Calculated properties

compound, space group, case, functional, remark, work function [eV]
rhombohedral Ru3PtGa4(10-10), "R-3m, no. 166", 4.9 Å thick layer, r2SCAN+D3(BJ), -, 4.8
cubic HfPtCuIn(110), "F-43m, no. 216", 9.1 Å thick layer, HSE06 hybrid DFT, -, 4.3
Y4ScSb5, -, "(100)-oriented film, ~14 Å slab cut parallel to the {310} planes of the cubic parent structure", r2SCAN meta-GGA, -, 4.1
orthorhombic Ta3W2Mo3(100), "Immm, no. 71", 8.0 Å thick layer, r2SCAN+SOC, -, 4.0
tetragonal BaAg2In2(100), "P4/nmm, no. 129", 4.8 Å thick layer, HSE06 hybrid DFT, "doubtful: the cells may differ in a second way, such as a distortion that only some of them made, so their differences needn't come from the stated change", 3.5
tetragonal V2Al3(100), "P4/m, no. 83", 9.0 Å thick layer, DFT-LDA, -, 3.8
tetragonal KRh2P2(101), "I4/mmm, no. 139", 3.7 Å thick layer, HSE06 hybrid DFT, doubtful, 4.2
La2CuSn6, Amm2, "(010) surface, 4.5 Å film", r2SCAN meta-GGA, -, 4.3
tetragonal Ta2Mn(001), "I4/mmm, no. 139", 14.5 Å thick layer, r2SCAN meta-GGA, -, 4.4
Ir2CuZn, P4mm, "(110) surface, 5.7 Å film", DFT-LDA, -, 4.9
AuO, I41/a, "(110) surface, 12.0 Å film", r2SCAN+SOC, -, 6.1
hexagonal HfPo(10-10), "P63/mmc, no. 194", 12.8 Å thick layer, DFT (PBEsol), "doubtful: the cells may differ in a second way, such as a distortion that only some of them made, so their differences needn't come from the stated change", 3.7
Pd2Au8Ag, -, "(110)-oriented film, thickness ≈ 8 Å, indices referred to the ordered cell, Cu substituted for the outermost Au", vdW-DF-cx, -, 4.7
Hf4ZrS8Te2, -, "chlorine at the sulfur position (Cl(S)) (site 2 of 4) in a sheet, substitution level 1/24", HSE06 hybrid DFT, -, 4.8
HfTa2Nb2, -, "(0001) film, about 10 Å thick (on the ordered crystal's own axes), with Ti for the outermost Ta", HSE06 hybrid DFT, doubtful, 3.8
orthorhombic Sc6Rh5Ge(001), "Immm, no. 71", 6.8 Å thick layer, r2SCAN+rVV10, doubtful, 4.0
VCr2Pt8, Immm, "(001) surface, 11.5 Å film", r2SCAN meta-GGA, -, 4.9
tetragonal CrRh2(110), "I4/mmm, no. 139", 9.4 Å thick layer, r2SCAN meta-GGA, -, 4.7
orthorhombic ScCuB(100), "Cmcm, no. 63", 5.1 Å thick layer, r2SCAN meta-GGA, -, 4.1
Ir2PdSn4, R-3m, "(10-11) surface, 7.2 Å film", HSE06 hybrid DFT, -, 4.4
tetragonal Ca4Pd2N(100), "I4/mmm, no. 139", 9.3 Å thick layer, r2SCAN meta-GGA, -, 2.7
monoclinic NbSn3S8, "C2/m, no. 12", "2D sheet, layer count 1", r2SCAN+D3(BJ), doubtful, 5.8
tetragonal Zr4AuAs(101), "P4/mcc, no. 124", 4.2 Å thick layer, DFT (PBEsol), -, 3.8
Co3PdNi6, P21/m, "(010) surface, 3.5 Å film", DFT (PBEsol), -, 5.0